First-principles data

## gas-phase dissociative electron attachment e⁻ + SnMe(OMe) → SnMe⁻ + OCH3
PBE0-D3(BJ)//ωB97X-D3(BJ) results
remark: not checked against measurements
thermochemical reaction threshold ΔE(0 K): 2.25 eV

## electron-impact cracking of ZrO(OH) gas to ZrO⁺ + OH + 2e⁻
r2SCAN-D4//ωB97X-D3(BJ) results
remark: not checked against measurements
thermochemical reaction threshold ΔE(0 K): 11.94 eV

## the gas-phase ion-pair formation e⁻ + GeI2 → GeI⁺ + I⁻ + e⁻
r2SCAN-D4//ωB97X-D3(BJ) results
remark: not checked against measurements
thermochemical reaction threshold ΔE(0 K): 7.02 eV

## gas-phase ion-pair formation e⁻ + MoOCl(OMe) → MoO(OMe)⁺ + Cl⁻ + e⁻
CCSD(T)//ωB97X-D3(BJ) results
remark: not checked against measurements; some of this molecule's thresholds have a large triples correction
thermochemical reaction threshold ΔE(0 K): 8.46 eV

## gas-phase dissociative electron attachment e⁻ + SiEtCl2 → SiCl2⁻ + C2H5
r2SCAN-D4//ωB97X-D3(BJ) results
remark: not checked against measurements
thermochemical reaction threshold ΔE(0 K): 0.61 eV

## the gas-phase ion-pair formation e⁻ + SiFClBrI → SiFClI⁺ + Br⁻ + e⁻
r2SCAN-D4//ωB97X-D3(BJ) results
remark: not checked against measurements
thermochemical reaction threshold ΔE(0 K): 8.43 eV

## F⁺ fragment ion production via e⁻ + SbHF → SbH + F⁺ + 2e⁻ in the gas phase
PBE0-D3(BJ)//ωB97X-D3(BJ) results
remark: not checked against measurements
thermochemical reaction threshold ΔE(0 K): 21.53 eV

## Cl⁻ + SiI₃⁺ ion-pair channel of gas-phase SiClI₃ under electron impact
B2GP-PLYP-D3(BJ)//ωB97X-D3(BJ) results
remark: not checked against measurements
thermochemical reaction threshold ΔE(0 K): 7.87 eV